At the PET-OMAD-S+D3(BJ) (machine-learned potential) level, a free-standing 2D crystal of Sb2Se2Te (two monolayers in the same orientation, selenium above tellurium) shows an interlayer binding energy of the bilayer of 0.710 J m⁻².
At the LDA level, a sheet of CoO2 shows a density of states within about 0.2 eV of the Fermi energy of 0.796 states/eV per atom, a spin polarization near the Fermi level of -59.95 % and a highest spin moment of any atom of 0.736 Bohr magnetons.
At the PET-OMAD-S (machine-learned potential) level, CuPt-ordered GaAs0.5Sb0.5 (R3m) shows an enthalpy of formation of -0.2 eV per atom.
At the PET-OMAD-S (machine-learned potential) level, monoclinic Ga2AlInAs2Sb2 (Pm) (superlattice with 3/3 periodicity) shows an enthalpy of formation of -0.2 eV per atom.
At the GGA-PBEsol level, trigonal SnPbSSe (P3m1) (superlattice with 2/2 periodicity) shows a mass per unit volume of 6.758 g/cm^3, an average nearest-neighbor distance of 2.857 Å, a cell parameter a of 4.073 Å, a unit cell dimension c of 14.95 Å, an average distance from Pb to its 6 nearest neighbors of 3.040 Å and an average distance from Sn to its 6 nearest neighbors of 2.981 Å.
According to r²SCAN+rVV10, a free-standing 2D crystal of Ge2SbBiSe5 (remark: doubtful) has an electron affinity of 4.6 eV.
At the PBE+D3(BJ) level, monoclinic CdHg2Zn3Se3S3 (Cm) (superlattice with 1/1 periodicity) (remark: doubtful: it includes the strain energy of another functional's geometry) shows an enthalpy of formation of -0.5 eV per atom.
According to PET-OMAD-S (machine-learned potential), orthorhombic ZrVRe (Imma) has a G_Hill of 43.18 GPa, a modulus of elasticity (Hill average) of 120.0 GPa, a max. Γ phonon freq. (computed cell) of 325.0 cm^-1, a Voigt-Reuss-Hill Poisson ratio ν_VRH of 0.389, a longitudinal acoustic velocity (polycrystalline average) of 4.652 km s⁻¹ and a transverse wave speed cT in a polycrystalline solid of 1.984 km s⁻¹.
At the r²SCAN+D3(BJ) level, a free-standing 2D crystal of ordered In0.5Ga0.5Se (two monolayers in the same orientation, selenium above indium) shows a calculated band-gap energy of 1.4 eV.
According to PBE+D3(BJ), a free-standing 2D crystal of MoSTe (bilayer, one layer rotated by 180°, Te directly above Mo) (remark: doubtful) has an E_vac − EF of 5.9 eV.
According to PBE+D3(BJ), a sheet of GaS (two layers, turned 180°, S over S) has an electron affinity of 3.9 eV.
According to LDA, trigonal NbWS3Te (P3m1) (superlattice with 1/1 periodicity) (remark: doubtful) has a density of states within about 0.4 eV of the Fermi energy of 0.511 states/eV per atom.
According to GGA-PBE, Ti2Ta2CN (Cmmm) (1 + 1 superlattice) has an enthalpy of formation of -0.8 eV per atom.
At the PBE+D3(BJ) level, trigonal NaCuIn2I8 (P3m1) (superlattice with 2/2 periodicity) shows a density of states within about 0.4 eV of the Fermi energy of 0.753 states/eV per atom, a spin polarization near the Fermi level of -3.98 % and a highest spin moment of any atom of 0.114 Bohr magnetons.
According to GGA-PBEsol, trigonal Li2CuAgF4 (P-3m1) (superlattice with 2/2 periodicity) has a density of states within about 0.4 eV of the Fermi energy of 0.222 states/eV per atom.
At the PBE+D3(BJ) level, 1T-SnSSe shows a G_Hill of 21.19 GPa, a modulus of elasticity (Hill average) of 52.82 GPa, an elastic stiffness c11 of 113.1 GPa, an elastic stiffness c12 of 30.58 GPa, an elastic stiffness c13 of 15.40 GPa and an elastic stiffness c33 of 30.49 GPa.
At the MACE-MPA-0 (machine-learned potential) level, Ta2Nb4C3N3 (Pc) (2 + 2 superlattice) shows an incompressibility of 323 GPa.
According to GGA-PBE, tetragonal TiGaAl2Sb4 (P-4m2) has a magnetic moment of 0.1 μB/atom.
At the GGA-PBEsol level, Mg2ZnCdHg2Te6 (Pmm2) (1 + 1 superlattice) shows a me* of 0.06 m0.
According to GGA-PBEsol, tetragonal ordered Cd0.5Zn0.5S (P-4m2) has a calculated band-gap energy of 1.5 eV.
According to PET-MAD-S 1.6 (machine-learned potential), VCr (P4/nmm) (2 + 2 superlattice) has an average volume per atom of 12 Å^3/atom.
According to PET-OMat-S (machine-learned potential), orthorhombic ordered PdGe0.5Si0.5 (Pmn21) has an enthalpy of formation of -0.5 eV per atom.
According to MS2, CuAu-ordered Ga0.5In0.5P has an average volume per atom of 23 Å^3/atom.
According to LAK, orthorhombic LaYRh2As2 (Pmm2) (superlattice with 2/2 periodicity) has a density of states within about 0.4 eV of the Fermi energy of 0.510 states/eV per atom.
At the HSE06@PBE level, tetragonal Hf2SnSiO8 (I-4m2) shows a calculated band-gap energy of 5.3 eV.
At the rev-vdW-DF2 level, a free-standing 2D crystal of MoTe2 (180°-twisted bilayer with Te in the hollow position) shows a cell parameter a of 3.550 Å, an average nearest-neighbor distance of 2.738 Å, a separation of the outermost nuclei along the surface normal of 10.87 Å and a centre-to-centre interlayer spacing of 7.237 Å.
At the SevenNet-l3i5+D3(BJ) (machine-learned potential) level, a free-standing 2D crystal of BiSbSe3 (bilayer, one layer rotated by 180°, Se directly above Bi) shows an interlayer binding energy of the bilayer of 0.359 J m⁻².
At the HSE03 level, a free-standing 2D crystal of WSeTe (180°-twisted bilayer with Se in the hollow position) shows a calculated band-gap energy of 1.0 eV.
According to GGA-PBEsol, HfZrV2Re2 (Pmma) (2 + 2 superlattice) has a mass per unit volume of 12.59 g/cm^3, an average nearest-neighbor distance of 2.729 Å, a cell parameter a of 5.169 Å, a b of 5.199 Å, a unit cell dimension c of 7.304 Å and an average distance from Hf to its 16 nearest neighbors of 3.066 Å.
At the LDA level, a free-standing 2D crystal of NbSeTe (bilayer, 0° twist, Se at the hollow site) (remark: doubtful) shows an E_vac − EF of 5.3 eV.
According to GGA-PBE, a free-standing 2D crystal of WS2 (bilayer, one layer rotated by 180°, S directly above S) has an electron affinity of 3.8 eV.
According to MACE-MPA-0 (machine-learned potential), rhombohedral CoNiSi2Ge2 (R3m) (superlattice with 4/4 periodicity) has an incompressibility of 148 GPa.